Simulation summary

formula & system & functional & remark & V$_{rel}$ (q = -2, E$_F$ = VBM) [Å3] & Ω$_{rel}$ for q = -2 with E$_F$ at the conduction-band minimum [Å3] & min. slope of formation energy vs. (001) biaxial tensile strain across orientational variants of the defect, q = -2, E$_F$ = VBM [meV/%] & max. slope of formation energy vs. (001) biaxial tensile strain across orientational variants of the defect, q = -2, E$_F$ = VBM [meV/%] & minimum ∂E$_{form}$/∂ε over orientations, uniaxial tension along [110] with lateral relaxation, charge state -2, Fermi level at E$_v$ [meV/%] & max ∂E$_{form}$/∂ε for [110] uniaxial stress, tension positive, maximum taken over orientations, charge state q = -2, ε$_F$ = VBM [meV/%] \\
\hline
GaAs & (V$_{As}$–Si$_{As}$) defect complex, energetically preferred configuration in each charge state & hybrid DFT (HSE06) & the pair may not be bound & -26.3 & -63.8 & 42 & 324 & 14 & 166 \\